Calculated properties

Within PBEsol, the band of the bend of OH bonded to Si (mixed with the motion of the slab's own bonds; Si-O stretch of OH bonded to Si; the 2nd highest in wavenumber of 3 such; one mode per cell) at the reacting site before the step O-H* + Si(nPr)(OMe)3 → O-Si(OMe)3* + C3H8 on amorphous SiO2 with 4.1 OH/nm² (simulation cell of 1.5 nm²) (remark: not checked against measurements; one small patch, and a learned potential made the glass; less sure, as it couples to atoms that were held; rough, from few k-points) is found to have an infrared intensity (per cell, summed over both in-plane directions) of 190 km/mol.